First-principles data

Compound & Symmetry & Case & Functional & Remark & Result \\
\hline
In5GaAsPSb4 & Cm, no. 8 & - & r2SCAN meta-GGA & - & density 5.468 g/cm³; mean distance to the nearest neighbour 2.646 Å; lattice constant a 19.35 Å; lattice constant b 4.462 Å; lattice constant c 8.939 Å; β of the conventional cell 103.3 ° \\
Ni6BSn2 & Fm-3m, no. 225 & - & r²SCAN+rVV10 & - & volume 11.8 Å³/atom \\
CuAsTe3(010) surface & Cmc21, no. 36 & slab thickness = 9.3 Å & HSE06 hybrid DFT & doubtful & work function 4.57 eV \\
L12 Pd3Sn & Pm-3m & Rh substituting for Sn, 1 in 8 & MACE-MPA-0 (machine-learned potential) & - & substitution energy 2.73 eV \\
VNi(110) surface & P4/nmm, no. 129 & slab thickness = 10.4 Å & MEAM (force field) & - & surface energy 2.05 J/m2 \\
Pb3SSeTe(100) surface & C2/m, no. 12 & slab thickness = 13.0 Å & r²SCAN+rVV10 & doubtful: it includes the strain energy of another functional's geometry & surface energy 0.44 J/m2 \\
In2AlN3 & R3, no. 146 & neutral Cu at an interstitial site (Cu(i)), cell size N_atoms = 24 & DFT (PBEsol) & - & theoretical widest gap near the Fermi level 0.569 eV; theoretical gap between filled and empty levels 0.000 eV \\
Li2BaAs2 & I4/mmm, no. 139 & - & MS2 & doubtful: it includes the strain energy of another functional's geometry & energy of formation -0.96 eV/atom \\
Rh3Ga(100) surface & Pmmn, no. 59 & slab thickness = 4.4 Å & r²SCAN+SOC & - & work function 4.83 eV \\
AgCu2SnSe4 & I-42m, no. 121 & In incorporated on the Sn sublattice (In(Sn)), 1/4 substitution & optPBE-vdW & - & density of states within about 0.4 eV of the Fermi level 0.550 states/eV per atom \\
Co & - & film with its surfaces parallel to the (0001) planes, ~15 Å thick, outermost Co replaced by Fe & r2SCAN meta-GGA & - & net moment 1.90 μB/atom \\
CrRh4CuGa2 & P4/mmm & - & vdW-DF-cx & - & density of states within about 0.4 eV of the Fermi level 0.674 states/eV per atom; largest spin moment on one atom 2.287 μB \\
VRu & - & film with its surfaces parallel to the (110) planes, approximately 8 Å thick & DFT-LDA & - & work function 4.95 eV \\
ordered Cd0.8Zn0.2Te(010) surface & Cm, no. 8 & slab thickness = 9.0 Å & DFT (PBEsol) & - & surface energy 0.27 J/m2 \\
Pd6Ge2As & P-62m & - & DFT (PBEsol) & - & volume 14.8 Å³/atom \\
Fe3Ge & Pm-3m, no. 221 & Ag incorporated on the Fe sublattice (Ag(Fe)), 1/24 substitution & PET-OMat-S (machine-learned potential) & - & substitution energy 1.55 eV \\